Calculated properties

We ran HSE on a thin (110)-oriented layer of Fr₃Bi (about 10 Å thick, with Na for the outermost Fr) and found that its calculated band gap is 0.0 eV.

We ran r²SCAN on H₄MnPO₅F (P1̄, #2) and found that its largest spin moment on one atom is 4.428 μB.

When the (110) surface plane of SrCaHgP₂ (Cmc2₁, #36) (12.3 Å film) is calculated with GGA-PBEsol, the surface energy is 1.0 J/m².

We ran RPA@r2SCAN on ScGaSi₂O₇ (C2, #5) (remark: doubtful: the cell and its end members may not have kept one structure) and found that its energy of mixing from Sc2Si2O7 and Ga2Si2O7 in the C2/m structure is 8.491 meV/atom.

When the Vac(Pd)⁰ defect in Mg₃Pd (P6₃cm, #185) (24-atom cell) is calculated with DFT-LDA, the density of states within about 0.4 eV of the Fermi level is 0.418 states/eV per atom.

We ran GGA-PBEsol on CaMg₆Y₂ (P3̄1m, #162) and found that its density of states within about 0.4 eV of the Fermi level is 0.832 states/eV per atom.

When the Zn(Ge) defect (site 3 of 3) in ordered SrSi₀.₂₅Ge₀.₇₅ (Pmm2, #25) (1 in 12) is calculated with HSE, the density of states within about 0.4 eV of the Fermi level is 0.241 states/eV per atom.

When the (100) surface plane of Fe₃PtNi₂ (Pmma, #51) (3.6 Å film) is calculated with GGA-PBEsol, the density of states within about 0.2 eV of the Fermi level is 1.014 states/eV per atom, the spin polarisation near the Fermi level is -51.35 % and the largest spin moment on one atom is 2.964 μB.